With r2SCAN meta-GGA, we obtain for La3O3(BO3) [Cmc21] a magnetization M of 0.0 Bohr magnetons per atom.
With r2SCAN+rVV10, we obtain for Cs2GaSbCl6 [Fm-3m] a magnetization M of 0.0 Bohr magnetons per atom.
Calculations on Mg2Cd [I4/mmm] with DFT (PBEsol) yield a magnetization M of 0.0 Bohr magnetons per atom.
With r2SCAN+rVV10, we obtain for the lithium calcium lutetium selenide LiCa2LuSe4 [Cmmm, no. 65] a magnetization M of 0.0 Bohr magnetons per atom.